Computed values

Q: What does BLYP give for the (010) face of VMoO₅ (Cm, No. 8) (t_film = 7.4 Å)?
A: The electron affinity is 4.78 eV.

Task: estimate the TM result for the (112̄0) face of ordered Mg₀.₄Cd₀.₆Se₀.₆Te₀.₄ (R3m, No. 160) (t_film = 6.6 Å).
Answer: electron affinity 3.68 eV